First-principles data

reactant complex of the gas-phase protolysis Ni(tmeda)Cl2 + HN(CH3)2 → Ni(N(CH3)2)(tmeda)Cl + HCl, triplet; tmeda: tetramethylethylenediamine by ωB97X-V => Ni-Cl bond length (bond that breaks during the reaction) 2.32 Å, Mayer bond index of the Ni-Cl bond that the reaction cleaves 0.67, H-N bond length (bond that breaks during the reaction) 1.02 Å, Mayer bond index of the H-N bond that the reaction cleaves 0.94, Ni-N bond distance (bond that forms during the reaction) 2.16 Å, MBO(Ni–N) for the bond formed during the reaction 0.40